Simulation summary

1. CsSrBr3 (cesium strontium bromide) in R3c, #161: r2SCAN (remark: doubtful: it includes the strain energy of another functional's geometry) formation enthalpy -2.39 eV per atom
2. MgIn2Te4 (magnesium indium telluride) in Ama2, #40: MS2 (remark: doubtful: it includes the strain energy of another functional's geometry) formation enthalpy -0.48 eV per atom
3. Pb4S2TeSe, sheet: r2SCAN formation enthalpy -0.51 eV per atom
4. La3LuO6 (lanthanum lutetium oxide) in Cm, #8: HSE06 formation enthalpy -3.51 eV per atom
5. Y-Rh-Sn compound YRh2Sn in P63/mmc, #194: N12 (remark: doubtful: it includes the strain energy of another functional's geometry) formation enthalpy -0.78 eV per atom
6. BaCuSF in P4/nmm: PBEsol formation enthalpy -2.11 eV per atom
7. Nb3Si5C8 in P3m1, #156: PET-OMAD-S (machine-learned potential) formation enthalpy 0.03 eV per atom
8. ZrSnSe4 (zirconium tin selenide) in Imm2, #44, free-standing 2D crystal, 1 monolayer: r2SCAN (remark: doubtful: it includes the strain energy of another functional's geometry) formation enthalpy -0.93 eV per atom
9. AgCdHgAlS4 in Ama2, #40: HSE06 formation enthalpy -0.62 eV per atom
10. Ni3RuCo4Si3Ge in Pm, #6: r2SCAN formation enthalpy -0.33 eV per atom
11. In2SeS4 in C2/m, #12: LDA (remark: doubtful: it includes the strain energy of another functional's geometry) formation enthalpy -0.44 eV per atom
12. TaMo3S4Se4 in Pm, sheet, 1 layer: rev-vdW-DF2 (remark: doubtful: it includes the strain energy of another functional's geometry) formation enthalpy -0.83 eV per atom
13. Pt-Ag-Bi compound PtAgBi2 in P-3m1, #164: PBEsol formation enthalpy -0.15 eV per atom
14. SnGeSSe in P21/m: r2SCAN+rVV10 formation enthalpy -0.38 eV per atom
15. HfNb2Ge (hafnium niobium germanide) in Cmcm, #63: r2SCAN formation enthalpy -0.49 eV per atom
16. FeAl6Ge2 in P-62m: PBEsol formation enthalpy -0.15 eV per atom
17. Ba-In-Ga compound BaIn2Ga in Amm2, #38: HSE06 (remark: doubtful: it includes the strain energy of another functional's geometry) formation enthalpy -0.39 eV per atom
18. Ir-Pt compound Ir4Pt5 in I4/mmm, #139: PBEsol formation enthalpy 0.07 eV per atom
19. Ta2CrSe6 (tantalum chromium selenide) in C2/m, #12, free-standing 2D crystal, 1 monolayer: HSE06 (remark: doubtful: it includes the strain energy of another functional's geometry) formation enthalpy -0.85 eV per atom
20. TaWGe (tantalum tungsten germanide) in P-62m, #189: PET-MAD-S 1.6 (machine-learned potential) formation enthalpy -0.16 eV per atom
21. SrTiF6 in R-3m: SOGGA (remark: doubtful: it includes the strain energy of another functional's geometry) formation enthalpy -3.59 eV per atom
22. Fe4Pt2Pd2Ni in C2/m: HSE06 (remark: doubtful: it includes the strain energy of another functional's geometry) formation enthalpy -0.36 eV per atom
23. La3Sb in Pm-3m: PET-OMAD-S (machine-learned potential) formation enthalpy -0.75 eV per atom
24. Cu2Al2Se2TeS in P1, #1: PBEsol formation enthalpy -0.56 eV per atom